{"compound": "Pm-3m CoAl(100) on Cmc21 SrBi2Ta2O9(100)", "method": "r²SCAN+rVV10", "closest atomic contact across the interface [Å]": 1.84, "interface dipole potential [eV]": -1.35}